## silicon carbide (SiC) in F-43m, cubic, Si on C's site at the C core of the 90° Shockley partial, Burgers vector 1/6⟨112⟩, line along ⟨110⟩, glide plane (111), core structure: glide set, with the double-period reconstruction, one defect per 12.3 Å of line
r2SCAN results
Si nearest-neighbour distance at the dislocation core (q = 0): 1.86 Å
Löwdin atomic charge of Si at the dislocation core (defect charge state 0): 0.21 e
distance from the dislocation core center to the most stable site, q = 0: 0.6 Å
excess Voronoi cell volume in the defect-free core at its preferred segregation site (charge state 0): -4.4 %

## gallium arsenide (GaAs) in F-43m, cubic, Si on Ga's site at the As core of the Lomer edge dislocation, Burgers vector 1/2⟨110⟩, line along ⟨110⟩, glide plane (001), core structure: 5/7 ring, one defect per 16.0 Å of line
r2SCAN results
remark: the crystal between the cell's cores is strongly sheared
dNN(Si), bulk, q = +1: 2.40 Å
Löwdin partial charge of Si in the bulk for the +1 charge state: 0.38 e

## aluminum nitride (AlN) in P6_3mc, hexagonal, Si on Al's site at the perfect basal screw dislocation, Burgers vector 1/3⟨11-20⟩, line along ⟨11-20⟩, core structure: shuffle set, in the middle of a six-membered ring, one defect per 12.4 Å of line
r2SCAN results
Si nearest-neighbour distance at the dislocation core (q = +1): 1.75 Å
Löwdin atomic charge of Si at the dislocation core (defect charge state +1): 1.45 e
distance from the dislocation core center to the most stable site, q = +1: 3.9 Å
excess Voronoi cell volume in the defect-free core at its preferred segregation site (charge state +1): 0.2 %

## InP in F-43m, Si on In's site at the In core of the perfect 60° dislocation, Burgers vector 1/2⟨110⟩, line along ⟨110⟩, glide plane (111), core structure: glide set, with a 5/7 ring and a single period, one defect per 16.7 Å of line
r2SCAN results
dNN(Si), bulk, q = +1: 2.31 Å
Löwdin partial charge of Si in the bulk for the +1 charge state: 0.48 e